Simulation summary

one-shot HSE06 on r2SCAN+rVV10 orbitals and geometries gives a slab model of the orthorhombic Pca21 ZrO₂ (010) surface (free-standing, 6 cation layers) (polar axis c, with 1 × (O replaced by NH) on each face per 27 Å² cell) (remark: not checked against measurements; sensitive to the arrangement of H; the k-mesh can miss a band edge) an ionisation energy (mean of both faces) of 6.28 eV, an electron affinity (mean of both faces) of 2.40 eV and a calculated band gap (counting any surface states) of 3.87 eV.
r2SCAN+rVV10 gives a slab model of the orthorhombic Pca21 Hf₀.₅Zr₀.₅O₂ (001) surface (free-standing, 6 cation layers) (polar axis c, Hf and Zr in alternate planes, 1×2 cell, with 3 × (OH⁻ added on the positive face and H⁺ added on the negative face) per 53 Å² cell) (remark: the same calculation in HSE06 missed its lab check; sensitive to the arrangement of H; the k-mesh can miss a band edge) an ionisation energy (from the bulk band edge, polarization's positive face) of 7.37 eV and an ionisation energy (from the bulk band edge, polarization's negative face) of 6.71 eV.
r2SCAN+rVV10 gives a free-standing (110) film of 6 cation layers cut from tetragonal (P42/nmc) HfO2 (indexed on a 3.6 × 3.6 × 5.2 Å cell, with 1 × (O replaced by 2 Cl) on each face per 26 Å² cell) (remark: not checked against measurements; the film left that phase as it relaxed, and what it became depends on the search; the k-mesh can miss a band edge) an ionisation energy (mean of both faces) of 8.32 eV, an electron affinity (mean of both faces) of 4.81 eV and a calculated band gap (counting any surface states) of 3.51 eV.
HSE06 on r2SCAN+rVV10 geometries predicts that the 3-cation-layer brookite TiO₂(001) slab in vacuum (indexed on a 9.2 × 5.4 × 5.1 Å cell, bare) (remark: not checked against measurements; it may have no barrier to the lower form; only metastable; the k-mesh can miss a band edge) has an ionisation energy (mean of both faces) of 7.61 eV, an electron affinity (mean of both faces) of 4.16 eV and a calculated band gap (counting any surface states) of 3.45 eV.